Within PBEsol, rhombohedral InNaSe₂ (R3̄m, rhombohedral) (-3.6% biaxial strain in the (0001) plane) is found to have a shear sound speed (polycrystalline) of 2.308 km s⁻¹ and a Debye temperature (elastic) of 270.4 K.
cubic K₃CsBr₄ (Pm3̄m, cubic) was studied in PBE, where its shear sound speed (polycrystalline) equals 1.521 km s⁻¹ and its Debye temperature (elastic) equals 145.7 K.
tetragonal SiGeO₄ (I4₁md, tetragonal) was studied in PET-OMAD-S (machine-learned potential), where its shear sound speed (polycrystalline) equals 5.481 km s⁻¹ and its Debye temperature (elastic) equals 882.2 K.
Within PET-OMAD-S (machine-learned potential), tetragonal Na₂IBr (P4/mmm, tetragonal) is found to have a shear sound speed (polycrystalline) of 1.697 km s⁻¹ and a Debye temperature (elastic) of 181.4 K.